Relaxed structures from a DFT study of Al(dmap)Cl2 adsorbed on Al/Cu-terminated θ-CuAl2(101)

They can include metastable forms and reference structures, such as a clean host or a free molecule. Learned potentials proposed many of the starting structures, and made any amorphous part.

A slab (Al65C5Cl2Cu32H12NO), relaxed in rev-vdW-DF2 with the first 40 atoms held:
118
Lattice="14.366 0 0 -5.9777 13.0633 0 0 0 25" pbc="T T F"
Al 4.841 0.175 6
Al 9.481 1.808 6
Al -0.245 3.441 6
Al 4.395 5.074 6
Al 9.035 6.707 6
Al -0.691 8.339 6
Al 3.949 9.972 6
Al 8.589 11.605 6
Cu 0.677 1.055 6.348
Cu 5.317 2.688 6.348
Cu 9.958 4.321 6.348
Cu 0.232 5.954 6.348
Cu 4.872 7.587 6.348
Cu 9.512 9.22 6.348
Cu -0.214 10.852 6.348
Cu 4.426 12.485 6.348
Al 12.49 0.901 6.696
Al 2.764 2.534 6.696
Al 7.404 4.167 6.696
Al -2.322 5.8 6.696
Al 2.318 7.433 6.696
Al 6.958 9.066 6.696
Al -2.768 10.699 6.696
Al 1.872 12.332 6.696
Al 7.045 1.556 7.896
Al 11.685 3.189 7.896
Al 1.959 4.822 7.896
Al 6.599 6.455 7.896
Al -3.127 8.088 7.896
Al 1.513 9.721 7.896
Al 6.153 11.353 7.896
Al -3.573 12.986 7.896
Cu 4.492 1.402 8.244
Cu 9.132 3.035 8.244
Cu -0.594 4.668 8.244
Cu 4.046 6.301 8.244
Cu 8.686 7.934 8.244
Cu -1.04 9.567 8.244
Cu 3.6 11.2 8.244
Cu 8.24 12.833 8.244
Al 10.034 0.645 8.591
Al 0.31 2.276 8.581
Al 4.949 3.906 8.589
Al 9.602 5.558 8.576
Al -0.135 7.174 8.589
Al 4.503 8.798 8.608
Al 9.15 10.45 8.582
Al -0.602 12.069 8.584
Al 7.393 4.156 9.72
Al 6.951 9.049 9.736
Al 1.848 12.25 9.717
Al 12.474 0.86 9.763
Al 2.734 2.478 9.768
Al -2.341 5.758 9.755
Al 2.297 7.377 9.763
Al -2.791 10.64 9.774
Cu 3.618 0.088 10.149
Cu -1.447 3.359 10.14
Cu 3.184 4.998 10.145
Cu -1.896 8.258 10.148
Cu 2.75 9.876 10.149
Cu 7.384 11.539 10.141
Cu 8.278 1.737 10.173
Cu 7.835 6.669 10.156
Al 5.688 1.493 10.523
Al 10.369 3.173 10.515
Al 0.636 4.793 10.511
Al 5.277 6.463 10.508
Al 9.92 8.075 10.513
Al 0.195 9.662 10.506
Al 4.829 11.322 10.499
Al -4.904 12.96 10.513
Al 9.972 0.578 11.646
Al 4.883 3.876 11.591
Al 9.525 5.499 11.623
Al -0.67 11.974 11.634
Al 0.236 2.221 11.655
Al -0.208 7.102 11.66
Al 4.456 8.755 11.692
Al 9.05 10.383 11.67
Cu 7.43 0.275 11.943
Cu 12.069 1.987 12.043
Cu 2.352 3.61 12.033
Cu 7.005 5.27 11.954
Cu -2.741 6.885 12.041
Cu 1.91 8.492 12.039
Cu 6.533 10.151 12.003
Cu -3.2 11.772 12.044
Al 7.38 2.848 12.26
Al 12.106 4.504 12.313
Al 1.878 10.981 12.336
Al 6.51 12.65 12.344
Al 2.741 1.212 12.361
Al 2.34 6.111 12.359
Al 7.059 7.787 12.401
Al -2.78 9.381 12.363
O 7.479 3.063 14.086
Al 7.144 4.94 14.335
H 10.014 3.973 14.549
Cl 7.7 7.535 14.589
H 7.076 0.403 14.667
H 9.021 1.918 14.859
H 10.13 5.68 15.051
C 8.025 2.279 15.175
C 9.895 4.664 15.394
C 7.127 1.104 15.514
Cl 5.296 5.008 15.473
H 6.111 1.458 15.743
N 8.497 4.627 15.898
H 10.597 4.375 16.195
H 7.523 0.557 16.384
C 8.144 3.248 16.353
H 8.713 6.543 16.775
H 7.173 3.323 16.863
H 8.899 2.892 17.075
C 8.377 5.542 17.063
H 7.327 5.589 17.378
H 9.004 5.171 17.889

A slab (Al65C5Cl2Cu32H12NO), relaxed in rev-vdW-DF2 with the first 40 atoms held:
118
Lattice="14.366 0 0 -5.9777 13.0633 0 0 0 25" pbc="T T F"
Al 4.841 0.175 6
Al 9.481 1.808 6
Al -0.245 3.441 6
Al 4.395 5.074 6
Al 9.035 6.707 6
Al -0.691 8.339 6
Al 3.949 9.972 6
Al 8.589 11.605 6
Cu 0.677 1.055 6.348
Cu 5.317 2.688 6.348
Cu 9.958 4.321 6.348
Cu 0.232 5.954 6.348
Cu 4.872 7.587 6.348
Cu 9.512 9.22 6.348
Cu -0.214 10.852 6.348
Cu 4.426 12.485 6.348
Al 12.49 0.901 6.696
Al 2.764 2.534 6.696
Al 7.404 4.167 6.696
Al -2.322 5.8 6.696
Al 2.318 7.433 6.696
Al 6.958 9.066 6.696
Al -2.768 10.699 6.696
Al 1.872 12.332 6.696
Al 7.045 1.556 7.896
Al 11.685 3.189 7.896
Al 1.959 4.822 7.896
Al 6.599 6.455 7.896
Al -3.127 8.088 7.896
Al 1.513 9.721 7.896
Al 6.153 11.353 7.896
Al -3.573 12.986 7.896
Cu 4.492 1.402 8.244
Cu 9.132 3.035 8.244
Cu -0.594 4.668 8.244
Cu 4.046 6.301 8.244
Cu 8.686 7.934 8.244
Cu -1.04 9.567 8.244
Cu 3.6 11.2 8.244
Cu 8.24 12.833 8.244
Al 10.036 0.642 8.589
Al 0.31 2.269 8.606
Al 4.958 3.92 8.581
Al 9.564 5.537 8.581
Al -0.139 7.178 8.585
Al 4.503 8.81 8.583
Al 9.147 10.435 8.589
Al -0.571 12.091 8.585
Al 2.76 2.521 9.729
Al -2.349 5.718 9.711
Al -2.775 10.686 9.725
Al 12.467 0.841 9.766
Al 7.38 4.11 9.772
Al 2.302 7.396 9.758
Al 6.928 9.008 9.772
Al 1.855 12.286 9.759
Cu 8.27 1.726 10.146
Cu -1.454 3.346 10.143
Cu 3.191 5.011 10.137
Cu 2.74 9.898 10.149
Cu 7.377 11.527 10.143
Cu 3.632 0.137 10.167
Cu 7.809 6.619 10.15
Cu -1.891 8.265 10.166
Al 5.721 1.538 10.517
Al 10.357 3.134 10.504
Al 0.634 4.797 10.486
Al 5.265 6.426 10.514
Al 9.887 8.009 10.515
Al 0.182 9.727 10.52
Al 4.83 11.318 10.509
Al -4.897 12.978 10.517
Al 9.487 5.442 11.647
Al -0.199 7.112 11.622
Al 9.096 10.394 11.553
Al 9.953 0.568 11.656
Al 0.234 2.238 11.662
Al 4.847 3.843 11.674
Al 4.428 8.756 11.652
Al -0.666 12.046 11.679
Cu -2.754 6.795 11.933
Cu 7.429 0.352 12.036
Cu 12.068 1.962 12.035
Cu 2.329 3.633 11.991
Cu 6.962 5.238 12.045
Cu 1.894 8.52 12.033
Cu 6.556 10.139 12.039
Cu -3.154 11.78 11.98
Al -2.771 9.356 12.248
Al 12.03 4.444 12.338
Al 2.307 6.124 12.343
Al 6.5 12.636 12.349
Al 2.74 1.26 12.391
Al 7.387 2.85 12.36
Al 6.928 7.739 12.36
Al 1.863 11.026 12.362
O -2.459 9.539 14.053
Al -2.465 11.445 14.29
Cl 2.893 0.927 14.647
H 9.231 10.004 14.57
H -1.573 7.009 14.693
H 10.617 8.143 14.877
H 8.856 11.687 15.016
C -2.837 8.695 15.171
C 9.252 10.734 15.39
Cl -0.592 11.713 15.367
C -1.73 7.718 15.518
H -0.792 8.261 15.706
N -3.721 10.935 15.871
H 8.616 10.369 16.215
C -3.131 9.644 16.337
H -1.998 7.14 16.417
H -4.245 12.803 16.722
H -2.19 9.895 16.848
C -3.738 11.879 17.019
H -3.813 9.166 17.062
H -2.706 12.111 17.312
H -4.276 11.421 17.866

A slab (Al65C5Cl2Cu32H12NO), relaxed in rev-vdW-DF2 with the first 40 atoms held:
118
Lattice="14.366 0 0 -5.9777 13.0633 0 0 0 25" pbc="T T F"
Al 4.841 0.175 6
Al 9.481 1.808 6
Al -0.245 3.441 6
Al 4.395 5.074 6
Al 9.035 6.707 6
Al -0.691 8.339 6
Al 3.949 9.972 6
Al 8.589 11.605 6
Cu 0.677 1.055 6.348
Cu 5.317 2.688 6.348
Cu 9.958 4.321 6.348
Cu 0.232 5.954 6.348
Cu 4.872 7.587 6.348
Cu 9.512 9.22 6.348
Cu -0.214 10.852 6.348
Cu 4.426 12.485 6.348
Al 12.49 0.901 6.696
Al 2.764 2.534 6.696
Al 7.404 4.167 6.696
Al -2.322 5.8 6.696
Al 2.318 7.433 6.696
Al 6.958 9.066 6.696
Al -2.768 10.699 6.696
Al 1.872 12.332 6.696
Al 7.045 1.556 7.896
Al 11.685 3.189 7.896
Al 1.959 4.822 7.896
Al 6.599 6.455 7.896
Al -3.127 8.088 7.896
Al 1.513 9.721 7.896
Al 6.153 11.353 7.896
Al -3.573 12.986 7.896
Cu 4.492 1.402 8.244
Cu 9.132 3.035 8.244
Cu -0.594 4.668 8.244
Cu 4.046 6.301 8.244
Cu 8.686 7.934 8.244
Cu -1.04 9.567 8.244
Cu 3.6 11.2 8.244
Cu 8.24 12.833 8.244
Al 10.032 0.646 8.586
Al 0.309 2.278 8.583
Al 4.953 3.904 8.589
Al 9.601 5.559 8.584
Al -0.136 7.174 8.589
Al 4.504 8.8 8.607
Al 9.152 10.451 8.581
Al -0.608 12.069 8.581
Al 7.397 4.154 9.726
Al 6.954 9.053 9.73
Al 1.845 12.25 9.711
Al 12.474 0.864 9.758
Al 2.733 2.476 9.772
Al -2.339 5.755 9.759
Al 2.295 7.373 9.766
Al -2.792 10.642 9.773
Cu -1.454 3.367 10.149
Cu 3.182 4.996 10.142
Cu -1.902 8.258 10.147
Cu 2.74 9.878 10.143
Cu 7.385 11.543 10.137
Cu 3.614 0.087 10.15
Cu 8.28 1.734 10.168
Cu 7.827 6.669 10.166
Al 5.692 1.476 10.514
Al 10.354 3.195 10.52
Al 0.635 4.787 10.509
Al 5.275 6.448 10.518
Al 9.915 8.069 10.517
Al 0.185 9.665 10.504
Al 4.828 11.33 10.486
Al -4.907 12.958 10.514
Al 9.972 0.582 11.625
Al 4.9 3.863 11.551
Al -0.686 11.973 11.647
Al 0.234 2.224 11.652
Al 9.506 5.514 11.678
Al -0.219 7.1 11.655
Al 4.431 8.769 11.663
Al 9.041 10.376 11.673
Cu 7.417 0.264 11.933
Cu 12.065 1.989 12.033
Cu 2.361 3.608 12.038
Cu 7.018 5.251 11.98
Cu -2.743 6.884 12.036
Cu 1.897 8.493 12.035
Cu 6.523 10.167 11.99
Cu -3.21 11.77 12.045
Al 7.389 2.824 12.249
Al 2.305 6.105 12.349
Al 1.858 10.976 12.338
Al 6.501 12.657 12.342
Al 2.733 1.207 12.36
Al 12.035 4.495 12.362
Al 6.944 7.795 12.388
Al -2.785 9.382 12.36
O 7.684 3.007 14.057
Al 7.711 4.914 14.288
H 5.008 3.537 14.565
Cl 7.14 7.478 14.641
H 8.5 0.457 14.702
H 6.352 1.648 14.873
H 4.673 5.229 15.009
C 7.277 2.175 15.172
C 5.046 4.266 15.385
Cl 9.586 5.152 15.367
C 8.356 1.169 15.527
H 9.306 1.688 15.721
N 6.442 4.436 15.868
H 4.4 3.918 16.208
C 7.001 3.131 16.337
H 8.067 0.598 16.424
H 5.959 6.315 16.717
H 7.946 3.362 16.849
C 6.445 5.381 17.015
H 6.307 2.67 17.06
H 7.481 5.59 17.308
H 5.896 4.936 17.861

A slab (Al65C5Cl2Cu32H12NO), relaxed in rev-vdW-DF2 with the first 40 atoms held:
118
Lattice="14.366 0 0 -5.9777 13.0633 0 0 0 25" pbc="T T F"
Al 4.841 0.175 6
Al 9.481 1.808 6
Al -0.245 3.441 6
Al 4.395 5.074 6
Al 9.035 6.707 6
Al -0.691 8.339 6
Al 3.949 9.972 6
Al 8.589 11.605 6
Cu 0.677 1.055 6.348
Cu 5.317 2.688 6.348
Cu 9.958 4.321 6.348
Cu 0.232 5.954 6.348
Cu 4.872 7.587 6.348
Cu 9.512 9.22 6.348
Cu -0.214 10.852 6.348
Cu 4.426 12.485 6.348
Al 12.49 0.901 6.696
Al 2.764 2.534 6.696
Al 7.404 4.167 6.696
Al -2.322 5.8 6.696
Al 2.318 7.433 6.696
Al 6.958 9.066 6.696
Al -2.768 10.699 6.696
Al 1.872 12.332 6.696
Al 7.045 1.556 7.896
Al 11.685 3.189 7.896
Al 1.959 4.822 7.896
Al 6.599 6.455 7.896
Al -3.127 8.088 7.896
Al 1.513 9.721 7.896
Al 6.153 11.353 7.896
Al -3.573 12.986 7.896
Cu 4.492 1.402 8.244
Cu 9.132 3.035 8.244
Cu -0.594 4.668 8.244
Cu 4.046 6.301 8.244
Cu 8.686 7.934 8.244
Cu -1.04 9.567 8.244
Cu 3.6 11.2 8.244
Cu 8.24 12.833 8.244
Al 10.034 0.646 8.584
Al 0.31 2.279 8.583
Al 4.951 3.903 8.589
Al 9.601 5.559 8.585
Al -0.136 7.174 8.589
Al 4.504 8.801 8.605
Al 9.153 10.451 8.58
Al -0.607 12.069 8.581
Al 7.396 4.153 9.723
Al 6.954 9.053 9.729
Al 1.845 12.25 9.712
Al 12.475 0.863 9.758
Al 2.734 2.477 9.772
Al -2.338 5.754 9.759
Al 2.295 7.372 9.767
Al -2.792 10.642 9.772
Cu -1.453 3.366 10.149
Cu 3.185 4.995 10.144
Cu -1.901 8.257 10.146
Cu 2.739 9.878 10.143
Cu 7.386 11.541 10.139
Cu 3.616 0.088 10.15
Cu 8.282 1.73 10.162
Cu 7.825 6.669 10.169
Al 5.695 1.482 10.518
Al 10.354 3.196 10.52
Al 0.637 4.786 10.51
Al 5.274 6.444 10.516
Al 9.917 8.07 10.516
Al 0.185 9.667 10.505
Al 4.831 11.324 10.486
Al -4.907 12.956 10.515
Al 9.976 0.578 11.614
Al 4.907 3.861 11.561
Al -0.684 11.976 11.646
Al 0.236 2.224 11.652
Al 9.508 5.517 11.679
Al -0.217 7.1 11.655
Al 4.425 8.769 11.659
Al 9.042 10.373 11.676
Cu 7.419 0.266 11.934
Cu 12.066 1.987 12.032
Cu 2.364 3.608 12.04
Cu 7.02 5.244 11.979
Cu -2.741 6.884 12.035
Cu 1.895 8.494 12.035
Cu 6.526 10.161 11.994
Cu -3.209 11.769 12.045
Al 7.431 2.827 12.243
Al 1.859 10.978 12.34
Al 6.502 12.654 12.343
Al 2.735 1.207 12.359
Al 12.037 4.494 12.361
Al 2.309 6.106 12.351
Al 6.915 7.786 12.398
Al -2.783 9.382 12.359
O 7.791 3.011 14.038
Al 7.711 4.913 14.29
H 5.127 3.323 14.586
H 8.857 0.544 14.658
Cl 6.971 7.41 14.659
H 6.618 1.53 14.885
H 4.661 4.981 15.039
C 7.495 2.144 15.162
C 5.113 4.051 15.408
Cl 9.578 5.257 15.356
C 8.674 1.245 15.484
H 9.577 1.852 15.645
N 6.496 4.33 15.879
H 4.505 3.649 16.236
C 7.161 3.071 16.336
H 8.469 0.656 16.392
H 5.875 6.163 16.739
H 8.091 3.373 16.839
C 6.435 5.268 17.03
H 6.512 2.555 17.065
H 7.454 5.556 17.316
H 5.93 4.779 17.879
